Computed values

When low quartz (SiO$_2$) (at 3 GPa) is calculated with LDA, the volume change is -6.901 %.